First-principles data

Task: estimate the DFT-PBE result for Ge substituting for Al (4-fold site) in RuCoAl4 (R-3m) (25% Ge) (remark: doubtful).
Answer: unit-cell edge length c 19.90 Å

Q: What does DFT-PBEsol give for the Se_Sb defect in KHgSb (P63/mmc) (25% Se doping) (remark: doubtful)?
A: The unit-cell edge length c is 9.622 Å.

Task: estimate the PBE+D3(BJ) result for the Hg_Ga defect (next to 1 Ga and 3 Se) in InGa3Se3S (P3m1) (16.7% Hg doping) (remark: doubtful).
Answer: unit-cell edge length c 16.06 Å

Task: estimate the PBE+D3(BJ) result for SnPtS2Se2 (P3m1) (remark: doubtful).
Answer: unit-cell edge length c 10.67 Å

Q: What does PBE+D3(BJ) give for As substituting for Te (site 1 of 5) in BiSb3STe5 (R3m) (1 in 20) (remark: doubtful)?
A: The unit-cell edge length c is 58.57 Å.

Task: estimate the rev-vdW-DF2 result for the Bi_Te defect (next to 6 Ge) in Ge2As2Te5 (P-3m1) (1/20 substitution) (remark: doubtful).
Answer: unit-cell edge length c 16.62 Å and relative change in mean atomic volume -0.813 %

Q: What does DFT-PBE give for Y2LuScO6 (R3) (remark: doubtful)?
A: The unit-cell edge length c is 14.78 Å and the mean interatomic distance between lutetium and its 6 nearest neighbouring atoms is 2.228 Å.

Task: estimate the PBE+D3(BJ) result for the Si_In defect (next to 1 In and 3 Te) in In3GaTeSe3 (P3m1) (1/12 substitution) (remark: doubtful).
Answer: unit-cell edge length c 16.52 Å

Q: What does DFT-PBEsol give for InAl5As6 (P3m1) (remark: doubtful)?
A: The unit-cell edge length c is 20.02 Å.

Q: What does PBE+D3(BJ) give for antimony telluride (C2/m) (remark: doubtful)?
A: The unit-cell edge length c is 10.44 Å.

Task: estimate the DFT-PBE result for the Cl_O defect (2-fold site) in tetragonal lead titanate (1/18 substitution).
Answer: unit-cell edge length c 4.981 Å, doped-site bond distance d_avg, averaged over the 2 nearest neighbours 2.451 Å and relative change in mean atomic volume 7.447 %

Task: estimate the DFT-r2SCAN result for the Y_Ba defect in Ba3Ac (P63/mmc) (1/18 substitution).
Answer: unit-cell edge length c 6.936 Å, doped-site bond distance d_avg, averaged over the 12 nearest neighbours 4.157 Å and relative change in mean atomic volume -3.040 %